Calculated properties

Compound; Method; Remark; a-axis Drude plasma energy squared [eV²]; cc component of the squared intraband plasma frequency, (ħω_p,cc)² [eV²]
delafossite platinum cobaltate; r2SCAN+SOC; not checked against measurements; 32.1; 0.0129